{"formula": "gaseous Si(OMe)2⁺", "case": "doublet, cation of: dimethoxosilicon", "xc": "ωB97X-D3(BJ)", "centre-to-ligand Si–O distance [angstrom]": 1.565, "bond angle ∠(O–Si–O) [°]": 117}
{"formula": "fourth transition state in the aqueous cleavage of the Si-O bond of Si(NH2)2(OH)-OSiH3 (a cluster model of silicon oxynitride) by HF", "case": "3 further explicit waters, etchant at 1 mol/L, associative path; at this point: Si-F forms", "xc": "B3LYP-D4/C-PCM", "Si–O distance to the leaving group [angstrom]": 1.654, "imaginary frequency (absolute value) [cm⁻¹]": 130, "internuclear distance of the nascent Si–F bond [angstrom]": 2.505, "forming bond–leaving group bond angle [°]": 179}
{"formula": "first transition state in the aqueous cleavage of the Si-O bond of SiF3-OB(OH)3⁻ (a cluster model of borosilicate glass) by H3PO4", "case": "3 further explicit waters, etchant at 1 mol/L, associative path; at this point: Si-O forms", "xc": "B3LYP-D4/C-PCM", "Si–O distance to the leaving group [angstrom]": 1.592, "imaginary frequency (absolute value) [cm⁻¹]": 170, "internuclear distance of the nascent Si–O bond [angstrom]": 2.219, "forming bond–leaving group bond angle [°]": 87}
{"formula": "second transition state in the aqueous cleavage of the Si-O bond of Si(OH)3-OHf(OH)3 (a cluster model of a silicate of Hf) by water (helped by H3PO4)", "case": "3 further explicit waters, etchant at 1 mol/L, associative path; at this point: H transfer", "xc": "B3LYP-D4/C-PCM", "Si–O distance to the leaving group [angstrom]": 1.695, "imaginary frequency (absolute value) [cm⁻¹]": 797}
{"formula": "second transition state in the aqueous cleavage of the Si-O bond of Si(OH)3-OB(OH)2 (a cluster model of borosilicate glass) by water (helped by H3PO4)", "case": "3 further explicit waters, etchant at 1 mol/L, associative path; at this point: 2 H transfers", "xc": "B3LYP-D4/C-PCM", "Si–O distance to the leaving group [angstrom]": 1.811, "imaginary frequency (absolute value) [cm⁻¹]": 515}
{"formula": "the first intermediate in the aqueous cleavage of the Si-O bond of SiF3-OB(OH)3⁻ (a cluster model of borosilicate glass) by HF2⁻", "case": "3 further explicit waters, etchant at 1 mol/L, associative path; at this point: adduct", "xc": "B3LYP-D4/C-PCM", "remark": "continuum solvation is poor at so high a charge", "Si–O distance to the leaving group [angstrom]": 1.625}
{"formula": "first transition state in the aqueous cleavage of the Si-O bond of Si(OH)3-OAl(OH)3⁻ (a cluster model of a silicate of Al) by acid hydrolysis with H3O⁺", "case": "3 further explicit waters, etchant at 1 mol/L, associative path; at this point: Si-O forms and H transfer", "xc": "B3LYP-D4/C-PCM", "Si–O distance to the leaving group [angstrom]": 1.747, "imaginary frequency (absolute value) [cm⁻¹]": 138, "internuclear distance of the nascent Si–O bond [angstrom]": 2.278, "forming bond–leaving group bond angle [°]": 178}
{"formula": "first Si-O hydrolysis transition state (SiO2 cluster model Si(OH)3-OSiH3, aqueous)", "case": "3 further explicit waters, in pure water, associative path; at this point: Si-O forms", "xc": "B3LYP-D4/C-PCM", "Si–O distance to the leaving group [angstrom]": 1.671, "imaginary frequency (absolute value) [cm⁻¹]": 120, "internuclear distance of the nascent Si–O bond [angstrom]": 2.235, "forming bond–leaving group bond angle [°]": 179}
{"formula": "second intermediate in the aqueous cleavage of the Si-O bond of Si(OH)2F-OSi(OH)3 (a cluster model of SiO2) by H2O2 (keeping its O-O bond)", "case": "3 further explicit waters, etchant at 1 mol/L, associative path; at this point: adduct", "xc": "B3LYP-D4/C-PCM", "Si–O distance to the leaving group [angstrom]": 1.844}
{"formula": "second intermediate in the aqueous cleavage of the Si-O bond of Si(OSiH3)2(NH2)-OSiH3 (a cluster model of silicon oxynitride) by water (helped by H3PO4)", "case": "3 further explicit waters, etchant at 1 mol/L, associative path; at this point: adduct", "xc": "B3LYP-D4/C-PCM", "Si–O distance to the leaving group [angstrom]": 1.751}
{"formula": "second intermediate in the aqueous cleavage of the Si-O bond of SiF3-OGe(OH)3 (a cluster model of SiGe's oxide) by water", "case": "3 further explicit waters, in pure water, associative path; at this point: adduct", "xc": "B3LYP-D4/C-PCM", "Si–O distance to the leaving group [angstrom]": 1.665}
{"formula": "third transition state in the aqueous cleavage of the Si-O bond of Si(CH3)(OH)2-OSi(OH)3 (a cluster model of a low-k organosilicate) by HF2⁻", "case": "3 further explicit waters, etchant at 1 mol/L, associative path; at this point: Si-O breaks", "xc": "B3LYP-D4/C-PCM", "Si–O distance to the leaving group [angstrom]": 2.245, "imaginary frequency (absolute value) [cm⁻¹]": 102}
{"formula": "second transition state in the aqueous cleavage of the Si-O bond of Si(NH2)(OH)2-OSiH3 (a cluster model of silicon oxynitride) by HF", "case": "3 further explicit waters, etchant at 1 mol/L, associative path; at this point: Si-O forms", "xc": "B3LYP-D4/C-PCM", "Si–O distance to the leaving group [angstrom]": 1.713, "imaginary frequency (absolute value) [cm⁻¹]": 55, "internuclear distance of the nascent Si–O bond [angstrom]": 3.065, "forming bond–leaving group bond angle [°]": 81}
{"formula": "gas-phase reaction Si(CH3)2(N(CH3)2)2 + Si(OH)2(OSiH3)2 → Si(CH3)2(N(CH3)2)(OSi(OH)(OSiH3)2) + HN(CH3)2", "case": "second reactant: a molecular model of a geminal silanol; surface modeled: silica", "xc": "ωB97X-D3(BJ)", "r_Si–O (new bond in product 1) [angstrom]": 1.65, "Mayer's bond order for the new silicon-oxygen bond in the first-listed product": 1.07, "Hirshfeld (stockholder) charge on the silicon atom at the site of reaction in the first product [e]": 0.47, "length of the new hydrogen–nitrogen bond in the second reaction product [angstrom]": 1.01, "second-product Mayer bond order for the newly created H–N bond": 0.98}
{"formula": "first TS on the Si–O cleavage pathway for F⁻ attack on the SiO2 model cluster Si(OSiH3)2(OH)-OSiH3 in aqueous solution", "case": "3 further explicit waters, etchant at 1 mol/L, associative path; at this point: Si-F forms", "xc": "B3LYP-D4/C-PCM", "Si–O distance to the leaving group [angstrom]": 1.648, "imaginary frequency (absolute value) [cm⁻¹]": 128, "internuclear distance of the nascent Si–F bond [angstrom]": 2.125, "forming bond–leaving group bond angle [°]": 83}
{"formula": "second transition state in the aqueous cleavage of the Si-O bond of Si(CH3)(OH)2-OSi(OH)3 (a cluster model of a low-k organosilicate) by water", "case": "3 further explicit waters, in pure water, associative path; at this point: Si-O breaks and H transfer", "xc": "B3LYP-D4/C-PCM", "Si–O distance to the leaving group [angstrom]": 2.026, "imaginary frequency (absolute value) [cm⁻¹]": 424}